* 2H-AlN, Ga<sub>Al</sub>–V<sub>Al</sub> center, charge -1, spin 1, about C1 symmetry, nucleus: N with 2 Al at 1.86 Å and 1 Ga at 1.92 Å, 3.53 Å from the atom with the most spin: PBEsol on HSE06 geometries isotropic part of the nitrogen-14 hyperfine tensor 11.2 MHz, nitrogen-14 anisotropic hyperfine parameter (A∥ − a)/2 14.4 MHz, ¹⁴N nuclear quadrupole coupling constant 3.53 MHz, spin density integrated over the atom's Voronoi cell 0.638 electrons